Simulation summary

Compound & System & Theory & Remark & Vertical defect level above the valence band edge of amorphous In$_3$GaZn$_2$O$_8$, charge state +1 to 0 [eV] & E$_{relax}$ after vertical transition (+1 → 0) [eV] & Vertical defect level above the valence band edge of amorphous In$_3$GaZn$_2$O$_8$, charge state 0 to +1 [eV] & E$_{relax}$ after vertical transition (0 → +1) [eV] & 1D configuration coordinate offset ΔQ, charge states +1/0 [amu^½ Å] \\
\hline
V_O near the a-HfO$_2$/a-In$_3$GaZn$_2$O$_8$ interface & site in the amorphous In$_3$GaZn$_2$O$_8$ film, 6.4 Å off interface 1, bonds to 1 gallium, 2 indium and 1 zinc & HSE & one site in one model; a metastable level; the glass itself may hold the carrier; not converged with the cell's size; this method missed its lab check; includes rebonding & 2.89 & 0.95 & 0.06 & 1.87 & 18.6 \\